Calculated properties

formula  symmetry  system  method  remark  result
Cd3Hg2Se2Te3  Cm, No. 8  (001) biaxial strain, ε = +0.8%  Stillinger-Weber (force field)  -  E_strain 1.060 meV per atom; average in-plane normal stress (+ tensile, − compressive) 0.670 GPa
Ca3ScAu4  P4/mmm, No. 123  (001) biaxial strain, ε = -4.5%  DFT-PBEsol  doubtful  E_strain 26.11 meV per atom
La2AgAs2O  C2/m, No. 12  +1.6% [001] uniaxial strain  DFT-PBEsol  -  E_strain 0.839 meV per atom; stress along the uniaxial loading direction (positive for tension) 0.838 GPa
Mn2AlB2 MAB phase  Cmmm  +2.4% biaxial strain in the (001) plane, other dimensions held  PET-OMat-S (machine-learned potential)  -  E_strain 15.71 meV per atom; average in-plane normal stress (+ tensile, − compressive) 10.85 GPa
Y2AuPd3  P4mm, No. 99  +1.5% [100] uniaxial strain  PET-OMat-S (machine-learned potential)  -  E_strain 0.521 meV per atom; stress along the uniaxial loading direction (positive for tension) 0.569 GPa
D023 Pd3In  -  (001) biaxial strain, ε = -0.5%  DFT (r2SCAN)  -  E_strain 0.298 meV per atom; average in-plane normal stress (+ tensile, − compressive) -0.604 GPa
CaGa4O7  C2/c  +4.5% shear strain between [100] and [010]  PET-OMat-S+D3(BJ) (machine-learned potential)  -  E_strain 1.786 meV per atom; τ 0.912 GPa
C3H3N7O3  P-1, No. 2  (100) biaxial strain, ε∥ = +1.6%, ε⊥ = 0  PET-MAD-S 1.6+D3(BJ) (machine-learned potential)  -  E_strain 0.492 meV per atom; average in-plane normal stress (+ tensile, − compressive) 0.413 GPa